compound & system & theory & remark & quadrupole coupling C_Q of ⁷¹Ga [MHz] & field-gradient asymmetry η \\
\hline
amorphous InGaZnO4 of low density (4.75 g/cm³) & Ga atom (bonded to 4 O; 3.86 Å from the defect) at an O vacancy (charge 0; the missing O was bonded to 1 In, 1 Ga and 1 Zn; nearest metals In at 1.5 Å, Zn at 1.7 Å, Ga at 2.7 Å, Zn at 2.9 Å and Zn at 3.5 Å) & DFT-r2SCAN & such values missed their lab check; a learned potential made the glass; includes a lasting rearrangement of the glass & -17.6 & 0.69 \\